Computed values

| formula | method | activation barrier from the separately adsorbed reactants [eV] |
|---|---|---|
| H$_2$* + O* → OH* + H* step on the Si-terminated (110) facet of Mo$_3$Si | RPBE//rev-vdW-DF2 | 0.49 |